the third transition state in the aqueous cleavage of the Si-H bond of Si(SiH3)3-H (a cluster model of silicon) by OH⁻ with N(CH3)4⁺ (3 further explicit waters, etchant at 1 mol/L, its parts already together, associative path; at this point: 2 H transfers) was studied in B3LYP-D4/C-PCM, where its r(Si–H_leaving) equals 3.721 Å and its abs(ν$_{imag}$) equals 1390 cm-1.
the bimolecular gas-phase exchange SiHCl$_3$ + Zn(C$_2$H$_5$)$_2$ → SiCl$_3$CH$_2$CH$_3$ + ZnH(C$_2$H$_5$) was studied in ωB97X-D3(BJ), where its r(Si–H) of the reacting bond in the first reactant equals 1.47 Å, its Si–H Mayer bond order in the first reactant (reacting bond) equals 0.94, its q(Si) (Hirshfeld, reactant 1) equals 0.35 e, its length of the reacting Zn–C bond in the second reactant equals 1.96 Å, its MBO of the reacting Zn–C bond in reactant 2 equals 0.97 and its Hirshfeld charge on Zn in the second reactant equals 0.48 e.